gaseous GaEt2Cl, name: chlorodiethylgallium
functional: binary-encounter-Bethe (BEB) theory on G0W0 levels//ωB97X-D3(BJ)
remark: not checked against measurements
electron collisional ionisation rate coefficient in a Maxwellian plasma with kT_e = 2 eV: 4.1e-16 m³/s
electron collisional ionisation rate coefficient in a Maxwellian plasma with kT_e = 3 eV: 3.6e-15 m³/s
electron collisional ionisation rate coefficient in a Maxwellian plasma with kT_e = 5 eV: 2.5e-14 m³/s
electron collisional ionisation rate coefficient in a Maxwellian plasma with kT_e = 10 eV: 1.3e-13 m³/s

gaseous MoCp(CO)2(NO), name: dicarbonyl(cyclopentadienyl)(nitrosyl)molybdenum
functional: binary-encounter-Bethe (BEB) theory on G0W0 levels//ωB97X-D3(BJ)
remark: not checked against measurements
electron collisional ionisation rate coefficient in a Maxwellian plasma with kT_e = 2 eV: 1.2e-15 m³/s
electron collisional ionisation rate coefficient in a Maxwellian plasma with kT_e = 3 eV: 7.4e-15 m³/s
electron collisional ionisation rate coefficient in a Maxwellian plasma with kT_e = 5 eV: 4e-14 m³/s
electron collisional ionisation rate coefficient in a Maxwellian plasma with kT_e = 10 eV: 1.9e-13 m³/s

gaseous RhMeF2, name: difluoro(methyl)rhodium
functional: binary-encounter-Bethe (BEB) theory on G0W0 levels//ωB97X-D3(BJ)
remark: not checked against measurements
electron collisional ionisation rate coefficient in a Maxwellian plasma with kT_e = 2 eV: 1.5e-16 m³/s
electron collisional ionisation rate coefficient in a Maxwellian plasma with kT_e = 3 eV: 1.4e-15 m³/s
electron collisional ionisation rate coefficient in a Maxwellian plasma with kT_e = 5 eV: 1.1e-14 m³/s
electron collisional ionisation rate coefficient in a Maxwellian plasma with kT_e = 10 eV: 6.4e-14 m³/s

gaseous ZrEtCl3, name: trichloro(ethyl)zirconium
functional: binary-encounter-Bethe (BEB) theory on G0W0 levels//ωB97X-D3(BJ)
remark: not checked against measurements
electron collisional ionisation rate coefficient in a Maxwellian plasma with kT_e = 2 eV: 3.8e-16 m³/s
electron collisional ionisation rate coefficient in a Maxwellian plasma with kT_e = 3 eV: 3.7e-15 m³/s
electron collisional ionisation rate coefficient in a Maxwellian plasma with kT_e = 5 eV: 2.7e-14 m³/s
electron collisional ionisation rate coefficient in a Maxwellian plasma with kT_e = 10 eV: 1.4e-13 m³/s

gaseous Mo(NtBu)2(NMe2)2, name: bis(tert-butylimido)bis(dimethylamido)molybdenum
functional: binary-encounter-Bethe (BEB) theory on G0W0 levels//ωB97X-D3(BJ)
remark: not checked against measurements
electron collisional ionisation rate coefficient in a Maxwellian plasma with kT_e = 2 eV: 2e-15 m³/s
electron collisional ionisation rate coefficient in a Maxwellian plasma with kT_e = 3 eV: 1.3e-14 m³/s
electron collisional ionisation rate coefficient in a Maxwellian plasma with kT_e = 5 eV: 7.8e-14 m³/s
electron collisional ionisation rate coefficient in a Maxwellian plasma with kT_e = 10 eV: 3.8e-13 m³/s

gaseous GaMe(OH2), name: aqua(methyl)gallium
functional: binary-encounter-Bethe (BEB) theory on G0W0 levels//ωB97X-D3(BJ)
remark: not checked against measurements
electron collisional ionisation rate coefficient in a Maxwellian plasma with kT_e = 2 eV: 9e-16 m³/s
electron collisional ionisation rate coefficient in a Maxwellian plasma with kT_e = 3 eV: 4.5e-15 m³/s
electron collisional ionisation rate coefficient in a Maxwellian plasma with kT_e = 5 eV: 2e-14 m³/s
electron collisional ionisation rate coefficient in a Maxwellian plasma with kT_e = 10 eV: 8.2e-14 m³/s

gaseous GeCpCl3, name: trichloro(cyclopentadienyl)germane
functional: binary-encounter-Bethe (BEB) theory on G0W0 levels//ωB97X-D3(BJ)
remark: not checked against measurements
electron collisional ionisation rate coefficient in a Maxwellian plasma with kT_e = 2 eV: 5.7e-16 m³/s
electron collisional ionisation rate coefficient in a Maxwellian plasma with kT_e = 3 eV: 4.9e-15 m³/s
electron collisional ionisation rate coefficient in a Maxwellian plasma with kT_e = 5 eV: 3.3e-14 m³/s
electron collisional ionisation rate coefficient in a Maxwellian plasma with kT_e = 10 eV: 1.7e-13 m³/s

gaseous GaMeCl2, name: dichloro(methyl)gallium
functional: binary-encounter-Bethe (BEB) theory on G0W0 levels//ωB97X-D3(BJ)
remark: not checked against measurements
electron collisional ionisation rate coefficient in a Maxwellian plasma with kT_e = 2 eV: 2.2e-16 m³/s
electron collisional ionisation rate coefficient in a Maxwellian plasma with kT_e = 3 eV: 2.2e-15 m³/s
electron collisional ionisation rate coefficient in a Maxwellian plasma with kT_e = 5 eV: 1.6e-14 m³/s
electron collisional ionisation rate coefficient in a Maxwellian plasma with kT_e = 10 eV: 8.7e-14 m³/s

gaseous BPhCl2, name: dichloro(phenyl)borane
functional: binary-encounter-Bethe (BEB) theory on Hartree-Fock orbitals with an ωB97M-V threshold
remark: not checked against measurements
electron collisional ionisation rate coefficient in a Maxwellian plasma with kT_e = 2 eV: 4.6e-16 m³/s
electron collisional ionisation rate coefficient in a Maxwellian plasma with kT_e = 3 eV: 3.7e-15 m³/s
electron collisional ionisation rate coefficient in a Maxwellian plasma with kT_e = 5 eV: 2.5e-14 m³/s
electron collisional ionisation rate coefficient in a Maxwellian plasma with kT_e = 10 eV: 1.3e-13 m³/s